- BaGe2As2 (P42mc), Se on As's site, in the growth that favours it most: r2SCAN+rVV10 with HSE06 band edges E_form (E_F at midgap) 1.35 eV
- Nb2SnC MAX phase (P63/mmc), (0001) surface, ending in Sn over Nb: r2SCAN meta-GGA work function 5.01 eV
- ZnTe, H_i-Va_Zn: HSE06 hybrid DFT (remark: v_Zn–H_i(-3) is lower with its parts further apart) pair binding energy ((Va_Zn–H_i)^3- from Va_Zn^2- + H_i^-, > 0 is attractive) -0.65 eV
- W0.75Pt0.25Se2 (P63/mmc), random alloy: r2SCAN+rVV10 (remark: The cell didn't keep the structure that is given, since its atoms lie 0.35 Å (rms) from their sites, so its values are those of a distorted form) mean absolute spin magnetic moment within W atomic spheres 0.09 μ_B
- BiInS3 (Pnma), S_i: r2SCAN+rVV10 with HSE06 band edges (remark: further charges may be stable) FWHM at 300 K of the luminescence from electron capture by a centre of charge +4 0.46 eV
- MgHg2CdS4 (I-42m), (110) facet, outermost layer MgCdS2, subsurface Hg2S2, from the bulk band edges: r2SCAN+rVV10 ionization potential 5.99 eV
- MgTiN2 (I41/amd), (101) surface, ending in MgN over TiN: r2SCAN meta-GGA outward relaxation of surface N atoms relative to the slab center -0.04 Å, outward relaxation of surface Mg atoms relative to the slab center -0.03 Å
- rhombohedral YOF (R-3m), interstitial Hf diffusion, q=+4: r2SCAN meta-GGA (remark: r2SCAN's barrier changed by +0.34 eV from the smaller supercell to the larger, so it may not be converged in the cell's size; In r2SCAN the search met a form with two or more host atoms on other elements' sites, 3.1 eV under the path's top; The lowest form's or the saddle's largest moves, in the smaller cell and then in HSE06, add up to over 0.8 Å, so HSE06's value is less sure) (0 0 1) in-plane migration barrier 3.50 eV, upper limit on E_mig for 3D diffusion 4.56 eV
- Sr6FeIr2O12 (C2/m), (001) facet, outermost layer 3 O, subsurface 3 Sr: r2SCAN meta-GGA surface energy per unit area 0.77 J/m2
- YCr2Si2 (I4/mmm), (001) facet, outermost layer a half layer of Y, subsurface Si: r2SCAN meta-GGA outward relaxation of surface Y atoms relative to the slab center -0.26 Å
- BeCN2 (I-4m2), Fe_Be: r2SCAN with HSE06 band edges (remark: further charges may be stable) ε(3-/2-) − E_v 4.83 eV, E_c − ε(3-/2-) 0.18 eV
- LaCo5 (Imma): r2SCAN meta-GGA magnetization M 1.28 Bohr magnetons per atom; vs experiment: LaCo5 (CaCu5 type, P6/mmm): saturation moment per atom = 1.18 μB